Compound & Symmetry & System & Theory & Remark & Result & measured \\
\hline
Li2AsCl & P-6m2 & at 8 GPa & DFT (r2SCAN) & - & density of states within about 0.2 eV of the Fermi level 0.083 states/eV per atom & - \\
TiGa intermetallic & P4/nmm, No. 129 & - & DFT (r2SCAN) & - & density of states within about 0.2 eV of the Fermi level 0.890 states/eV per atom; mean Fermi velocity 2.667 10⁵ m/s & - \\
Al3PAs2 & P3m1, No. 156 & - & PBE+D3(BJ) & - & lowest optical phonon at the zone centre (negative if imaginary) 65.54 cm⁻¹ & - \\
LaYO3 & P3m1 & on the lattice of LaScO3 & HSE03 & - & calculated band gap 5.46 eV & - \\
spinel Al5CuS8 & - & - & PBE+D4 & - & energy of formation -1.14 eV/atom & - \\
Sr2IrO4 & I4/mmm & at 4.5 GPa & DFT (PBE) & - & lattice constant a 3.918 Å; lattice constant c 12.61 Å; density 7.406 g/cm³; mean distance to the nearest neighbour 2.113 Å; shortest distance from Ir to its first shell of neighbours 1.959 Å; longest distance from Ir to its first shell of neighbours 2.066 Å & Sr2IrO4 (K2MgF4 type, I4/mmm) at ambient pressure: a = 3.89, c = 12.92 Å \\
thallium manganese zirconium fluoride TlMnZr2F11 & C2/m, No. 12 & - & DFT (r2SCAN) & - & net moment 0.33 μB/atom & - \\
TaW intermetallic & Cmmm, No. 65 & biaxially strained by -1.2% in the (001) plane & PET-OMat-S (machine-learned potential) & - & lowest optical phonon at the zone centre (negative if imaginary) 125.5 cm⁻¹ & - \\
indium aluminum telluride InAlTe3 & P63/mmc, No. 194 & - & PET-OMAD-S (machine-learned potential) & - & volume 30.8 Å³/atom & - \\
SnTiS2Se2 & Cm, No. 8 & - & PET-OMat-S (machine-learned potential) & without LO-TO splitting & top optical phonon 351 cm-1 & - \\
indium aluminum antimonide InAlSb2 & P3m1, No. 156 & - & PET-MAD-S 1.6 (machine-learned potential) & - & energy of formation -0.23 eV/atom & - \\
magnesium cadmium sulfide MgCdS2 & R-3m, No. 166 & uniaxial ε_[11-20] = -2.4%, ε_⊥ = 0 & DFT (PBE) & - & calculated smallest direct gap 1.585 eV & - \\